[r2SCAN+rVV10] P-3m1 Sc2C(01-11) on R-3m KLaTe2(01-12): shortest interatomic distance across the interface = 2.60 Å, interface dipole Δ = -1.00 eV
[r2SCAN+rVV10] tetragonal MoO2(100)/orthorhombic AlInN2(010) [wurtzite (10-10)] stack: shortest interatomic distance across the interface = 2.07 Å, interface dipole Δ = 1.86 eV
[r2SCAN+rVV10] cubic ZrIr3(100)/half-Heusler HoNiSb(100) stack: shortest interatomic distance across the interface = 2.44 Å, interface dipole Δ = 1.33 eV
[r2SCAN+rVV10] cubic PbTe(100)/hexagonal CrSi2(10-10) stack: shortest interatomic distance across the interface = 2.62 Å